r2SCAN+rVV10 run on Hg3ZnSe2Te2 [Amm2] finished: formation enthalpy = -0.28 eV/atom